compound & space group & system & method & remark & result \\
\hline
rhombohedral YOF & R$\bar{3}$m & bromine replacing fluorine & DFT (r2SCAN) & - & minimum Br–O interatomic distance in charge state +2 2.03 Å; distance of the Br atom from the lattice site, charge +2 1.97 Å; minimum Br–O interatomic distance in charge state +1 2.50 Å; distance of the Br atom from the lattice site, charge +1 0.35 Å \\
t-HfO$_{2}$ & - & bromine replacing oxygen & DD-RSH-CAM & this charge state isn't settled & minimum Br–O interatomic distance in charge state +7 1.69 Å; distance of the Br atom from the lattice site, charge +7 0.32 Å \\
anatase (TiO$_{2}$) & - & bromine replacing oxygen & hybrid DFT (HSE06) & - & minimum Br–O interatomic distance in charge state +5 1.95 Å; distance of the Br atom from the lattice site, charge +5 2.72 Å \\